Compound & Symmetry & Case & Functional & Remark & Result \\
\hline
NiAs₂O₆ & P-31m, #162 & temperature: 300 & r2SCAN+U & without scattering by spins & largest eigenvalue of κ_lat (r2SCAN+U, phonon BTE, T = 300 K) 26.18 W/(m K); average lattice thermal conductivity of the isotopically pure crystal at 300 K (BTE, r2SCAN+U) 22.71 W/(m K); κL along a at 300 K (BTE, r2SCAN+U) 26.18 W/(m K); r2SCAN+U phonon thermal conductivity in the b direction at 300 K from the Boltzmann transport equation 26.18 W/(m K); lattice thermal conductivity along the c axis at 300 K (BTE, r2SCAN+U) 15.18 W/(m K) \\
MgAu₂O₃ & P6₃22, #182 & - & r²SCAN & - & formation energy from the elements -1.10 eV atom⁻¹ \\